We ran r2SCAN on Cd2V2O7 (space group C2/m) and found that its bulk modulus is 95 GPa.
When GeNi$_{12}$W$_3$ (space group P4/mmm) is calculated with r2SCAN, the bulk modulus is 256 GPa.
When Ca$_2$GeSe$_4$ (space group Pnma) is calculated with r2SCAN+rVV10, the bulk modulus is 39 GPa.
We ran r2SCAN on In$_4$Se$_5$Te (space group P1) and found that its bulk modulus is 23 GPa.
We ran r2SCAN+U on Al$_2$Ni$_4$O$_{25}$Ti$_9$ (space group P2$_1$/m) and found that its bulk modulus is 187 GPa.
We ran r2SCAN on Ni6AuGe (space group P4/mmm) and found that its bulk modulus is 202 GPa.
When BC$_{16}$Ga$_{15}$TiV$_{47}$ (space group Pm) is calculated with r2SCAN, the bulk modulus is 198 GPa.
When KNaNb2Te4 (space group Pnnm) is calculated with r2SCAN+rVV10, the bulk modulus is 51 GPa.
When HfN$_3$Ti$_2$ (space group Cmcm) is calculated with r2SCAN, the bulk modulus is 278 GPa.
We ran r2SCAN on La15ReO16Se4S8 (space group Pmm2) and found that its bulk modulus is 80 GPa.
When Ag$_{15}$Al$_7$Cm[BO$_3$(OH)](BO$_4$)$_7$ (space group P1) is calculated with r2SCAN, the bulk modulus is 135 GPa.
We ran r2SCAN+rVV10 on Ag$_2$HgS$_4$Sn (space group I$\bar{4}$) and found that its bulk modulus is 59 GPa.
When cubic CuS$_4$Ti$_2$ is calculated with r2SCAN, the bulk modulus is 100 GPa.
When ZnZrO3 (space group R-3) is calculated with r2SCAN, the bulk modulus is 169 GPa.
When B$_6$Ir$_6$NaSr$_2$ (space group Fddd) is calculated with r2SCAN, the bulk modulus is 176 GPa.
We ran r2SCAN on MgTiS2 (space group P63/mmc) and found that its bulk modulus is 79 GPa.
When FeO$_7$ScSi$_2$ (space group C2) is calculated with r2SCAN+U, the bulk modulus is 176 GPa.
When BLiSi (space group P$\bar{6}$m2) is calculated with r2SCAN, the bulk modulus is 115 GPa.
We ran r2SCAN on TiAl12 (space group R-3) and found that its bulk modulus is 98 GPa.
When Ba2MgCrO6 (space group Fm-3m) is calculated with r2SCAN+U, the bulk modulus is 137 GPa.
When Ba$_{31}$BrHO$_{31}$ (space group I4mm) is calculated with r2SCAN, the bulk modulus is 66 GPa.
We ran r2SCAN on Ac$_2$Al$_9$ (space group Cmcm) and found that its bulk modulus is 69 GPa.
We ran r2SCAN on MgHfW3O12 (space group P213) and found that its bulk modulus is 41 GPa.
We ran r2SCAN+rVV10 on LiMgMnIn13GaAs16 (space group P1) and found that its bulk modulus is 59 GPa.
We ran r2SCAN on La2Zr2O5S2 (space group I4/mmm) and found that its bulk modulus is 128 GPa.
When CuTiRuO6 (space group P42nm) is calculated with r2SCAN, the bulk modulus is 200 GPa.
When Ag$_2$Ba$_3$O$_5$Te$_2$Y$_2$ (space group Cmc2$_1$) is calculated with r2SCAN, the bulk modulus is 67 GPa.
We ran r2SCAN+rVV10 on KZr2Se4 (space group P21/m) and found that its bulk modulus is 35 GPa.
We ran r2SCAN on BiGd$_3$O$_6$ (space group P$\bar{3}$m1) and found that its bulk modulus is 139 GPa.
When NaSc3Ga4Hf2N10 (space group R3m) is calculated with r2SCAN, the bulk modulus is 173 GPa.
When NbO$_4$Ta (space group P2$_1$) is calculated with r2SCAN, the bulk modulus is 238 GPa.
We ran r2SCAN+rVV10 on H$_4$MoN$_4$W (space group P$\bar{6}$m2) and found that its bulk modulus is 100 GPa.